Compound	Symmetry	Method	Result
Sc2B2S	R-3m	r²SCAN	phonon-limited resistivity at 300 K along the best direction in r2SCAN 17.77 μΩ cm; ratio of the highest to the lowest resistivity by direction in r2SCAN 1.04; phonon-limited resistivity at 77 K by Ziman's formula in r2SCAN 0.77 μΩ cm; rise of the phonon-limited resistivity with temperature at 300 K in r2SCAN 0.496 % per K; Drude lifetime of the electrons at 300 K in r2SCAN 17.8 fs; plasma energy in r2SCAN 3.88 eV
NiPdBe2	Fm-3m	r²SCAN	phonon-limited resistivity at 300 K along the best direction in r2SCAN 9.20 μΩ cm; ratio of the highest to the lowest resistivity by direction in r2SCAN 1; phonon-limited resistivity at 77 K by Ziman's formula in r2SCAN 1.03 μΩ cm; rise of the phonon-limited resistivity with temperature at 300 K 0.42 % per K; Drude lifetime of the electrons at 300 K in r2SCAN 11.8 fs; plasma energy in r2SCAN 6.71 eV
Sc2RhIr	Fm-3m	r²SCAN	phonon-limited resistivity at 300 K along the best direction in r2SCAN 4.48 μΩ cm; ratio of the highest to the lowest resistivity by direction in r2SCAN 1; phonon-limited resistivity at 77 K by Ziman's formula 0.62 μΩ cm; rise of the phonon-limited resistivity with temperature at 300 K in r2SCAN 0.38 % per K; Drude lifetime of the electrons at 300 K in r2SCAN 76.5 fs; plasma energy in r2SCAN 3.78 eV
Hf2AlC MAX phase	-	r²SCAN	phonon-limited resistivity at 300 K along the best direction in r2SCAN 11.97 μΩ cm; ratio of the highest to the lowest resistivity by direction in r2SCAN 3.56; phonon-limited resistivity at 77 K by Ziman's formula in r2SCAN 2.13 μΩ cm; rise of the phonon-limited resistivity with temperature at 300 K in r2SCAN 0.388 % per K; Drude lifetime of the electrons at 300 K 16.8 fs; plasma energy in r2SCAN 4.30 eV
BaRu2Sb2	I4/mmm	r²SCAN	phonon-limited resistivity at 300 K along the best direction in r2SCAN 23.75 μΩ cm
Nb3Re	P4/mmm	r²SCAN	phonon-limited resistivity at 300 K along the best direction in r2SCAN 6.23 μΩ cm; ratio of the highest to the lowest resistivity by direction in r2SCAN 1.05; phonon-limited resistivity at 77 K by Ziman's formula in r2SCAN 0.81 μΩ cm; rise of the phonon-limited resistivity with temperature at 300 K in r2SCAN 0.37 % per K; Drude lifetime of the electrons at 300 K in r2SCAN 13.5 fs; plasma energy in r2SCAN 7.58 eV
ordered Mg0.5Zn0.5Ag	Fm-3m	r²SCAN	phonon-limited resistivity at 300 K along the best direction in r2SCAN 4.79 μΩ cm; ratio of the highest to the lowest resistivity by direction in r2SCAN 1; phonon-limited resistivity at 77 K by Ziman's formula 0.97 μΩ cm; rise of the phonon-limited resistivity with temperature at 300 K in r2SCAN 0.35 % per K; Drude lifetime of the electrons at 300 K in r2SCAN 12.8 fs; plasma energy in r2SCAN 8.94 eV
Y4As3Se	Pm-3m	r²SCAN	phonon-limited resistivity at 300 K along the best direction in r2SCAN 20.17 μΩ cm; ratio of the highest to the lowest resistivity by direction in r2SCAN 1; phonon-limited resistivity at 77 K by Ziman's formula in r2SCAN 2.78 μΩ cm; rise of the phonon-limited resistivity with temperature at 300 K in r2SCAN 0.37 % per K; Drude lifetime of the electrons at 300 K in r2SCAN 17.6 fs; plasma energy in r2SCAN 3.71 eV
Li4TaB4	P-3m1	r²SCAN	phonon-limited resistivity at 300 K along the best direction in r2SCAN 8.80 μΩ cm; ratio of the highest to the lowest resistivity by direction in r2SCAN 6.01; phonon-limited resistivity at 77 K by Ziman's formula in r2SCAN 1.08 μΩ cm; rise of the phonon-limited resistivity with temperature at 300 K in r2SCAN 0.44 % per K; Drude lifetime of the electrons at 300 K in r2SCAN 16.7 fs; plasma energy in r2SCAN 4.91 eV
BaPtSi3	I4mm	r²SCAN	phonon-limited resistivity at 300 K along the best direction in r2SCAN 22.62 μΩ cm; ratio of the highest to the lowest resistivity by direction in r2SCAN 1.73; phonon-limited resistivity at 77 K by Ziman's formula in r2SCAN 3.12 μΩ cm; rise of the phonon-limited resistivity with temperature at 300 K in r2SCAN 0.385 % per K; Drude lifetime of the electrons at 300 K in r2SCAN 8.5 fs; plasma energy in r2SCAN 4.67 eV
LiPdAl2	Fm-3m	r²SCAN	phonon-limited resistivity at 300 K along the best direction in r2SCAN 5.79 μΩ cm; ratio of the highest to the lowest resistivity by direction in r2SCAN 1; phonon-limited resistivity at 77 K by Ziman's formula in r2SCAN 0.69 μΩ cm; rise of the phonon-limited resistivity with temperature at 300 K 0.394 % per K; Drude lifetime of the electrons at 300 K in r2SCAN 16.0 fs; plasma energy in r2SCAN 7.27 eV
SrCu2Ga2	I4/mmm	r²SCAN	phonon-limited resistivity at 300 K along the best direction in r2SCAN 13.46 μΩ cm; ratio of the highest to the lowest resistivity by direction in r2SCAN 1.9; phonon-limited resistivity at 77 K by Ziman's formula in r2SCAN 3.16 μΩ cm; rise of the phonon-limited resistivity with temperature at 300 K in r2SCAN 0.348 % per K; Drude lifetime of the electrons at 300 K in r2SCAN 7.8 fs; plasma energy in r2SCAN 6.26 eV
LiCu2P2	I4/mmm	r²SCAN	phonon-limited resistivity at 300 K along the best direction in r2SCAN 8.52 μΩ cm; ratio of the highest to the lowest resistivity by direction in r2SCAN 1.3; phonon-limited resistivity at 77 K by Ziman's formula in r2SCAN 1.37 μΩ cm; rise of the phonon-limited resistivity with temperature at 300 K 0.384 % per K; Drude lifetime of the electrons at 300 K in r2SCAN 20.3 fs; plasma energy in r2SCAN 4.90 eV
Lu2RuZn	Fm-3m	r²SCAN	phonon-limited resistivity at 300 K along the best direction in r2SCAN 15.95 μΩ cm
CsCo2As2	I4/mmm	r²SCAN	phonon-limited resistivity at 300 K along the best direction in r2SCAN 15.36 μΩ cm; ratio of the highest to the lowest resistivity by direction in r2SCAN 10.41; phonon-limited resistivity at 77 K by Ziman's formula in r2SCAN 3.32 μΩ cm; rise of the phonon-limited resistivity with temperature at 300 K in r2SCAN 0.37 % per K; Drude lifetime of the electrons at 300 K in r2SCAN 24.4 fs; plasma energy in r2SCAN 3.02 eV
SrPd2Ag3	P6/mmm	r²SCAN	phonon-limited resistivity at 300 K along the best direction in r2SCAN 5.81 μΩ cm; ratio of the highest to the lowest resistivity by direction in r2SCAN 1.31; phonon-limited resistivity at 77 K by Ziman's formula in r2SCAN 1.45 μΩ cm; rise of the phonon-limited resistivity with temperature at 300 K in r2SCAN 0.344 % per K; Drude lifetime of the electrons at 300 K 25.0 fs; plasma energy in r2SCAN 5.32 eV
YMgZn2	Fm-3m	r²SCAN	phonon-limited resistivity at 300 K along the best direction in r2SCAN 11.36 μΩ cm; ratio of the highest to the lowest resistivity by direction in r2SCAN 1; phonon-limited resistivity at 77 K by Ziman's formula 2.02 μΩ cm; rise of the phonon-limited resistivity with temperature at 300 K in r2SCAN 0.35 % per K; Drude lifetime of the electrons at 300 K in r2SCAN 13.5 fs; plasma energy in r2SCAN 5.66 eV
LaIrAs	I41md	r²SCAN	phonon-limited resistivity at 300 K along the best direction in r2SCAN 109.45 μΩ cm
Ca2Cu3Ga	Cm	r²SCAN	phonon-limited resistivity at 300 K along the best direction in r2SCAN 23.44 μΩ cm; ratio of the highest to the lowest resistivity by direction in r2SCAN 2.38; phonon-limited resistivity at 77 K by Ziman's formula in r2SCAN 6.40 μΩ cm; rise of the phonon-limited resistivity with temperature at 300 K in r2SCAN 0.352 % per K; Drude lifetime of the electrons at 300 K in r2SCAN 10.1 fs; plasma energy in r2SCAN 3.72 eV
rock-salt scandium phosphide	-	r²SCAN	phonon-limited resistivity at 300 K along the best direction in r2SCAN 15.60 μΩ cm; ratio of the highest to the lowest resistivity by direction in r2SCAN 1; phonon-limited resistivity at 77 K by Ziman's formula in r2SCAN 0.90 μΩ cm; rise of the phonon-limited resistivity with temperature at 300 K 0.43 % per K; Drude lifetime of the electrons at 300 K in r2SCAN 43.0 fs; plasma energy in r2SCAN 2.70 eV
WGaAl4	P6322	r²SCAN	phonon-limited resistivity at 300 K along the best direction in r2SCAN 7.69 μΩ cm; ratio of the highest to the lowest resistivity by direction in r2SCAN 2.16; phonon-limited resistivity at 77 K by Ziman's formula in r2SCAN 0.99 μΩ cm; rise of the phonon-limited resistivity with temperature at 300 K in r2SCAN 0.402 % per K; Drude lifetime of the electrons at 300 K in r2SCAN 32.6 fs; plasma energy in r2SCAN 4.00 eV
Ba2As	R-3m	r²SCAN	phonon-limited resistivity at 300 K along the best direction in r2SCAN 15.84 μΩ cm; ratio of the highest to the lowest resistivity by direction in r2SCAN 8.7; phonon-limited resistivity at 77 K by Ziman's formula in r2SCAN 4.83 μΩ cm; rise of the phonon-limited resistivity with temperature at 300 K in r2SCAN 0.342 % per K; Drude lifetime of the electrons at 300 K in r2SCAN 60.7 fs; plasma energy in r2SCAN 1.89 eV
Li2PdF	R-3m	r²SCAN	phonon-limited resistivity at 300 K along the best direction in r2SCAN 3.24 μΩ cm; ratio of the highest to the lowest resistivity by direction in r2SCAN 75.53; phonon-limited resistivity at 77 K by Ziman's formula in r2SCAN 0.73 μΩ cm; rise of the phonon-limited resistivity with temperature at 300 K in r2SCAN 0.372 % per K; Drude lifetime of the electrons at 300 K in r2SCAN 41.3 fs; plasma energy in r2SCAN 4.95 eV
rock-salt yttrium antimonide	Fm-3m	r²SCAN	phonon-limited resistivity at 300 K along the best direction in r2SCAN 24.25 μΩ cm; ratio of the highest to the lowest resistivity by direction in r2SCAN 1; phonon-limited resistivity at 77 K by Ziman's formula in r2SCAN 3.84 μΩ cm; rise of the phonon-limited resistivity with temperature at 300 K in r2SCAN 0.36 % per K; Drude lifetime of the electrons at 300 K in r2SCAN 45.4 fs; plasma energy in r2SCAN 2.11 eV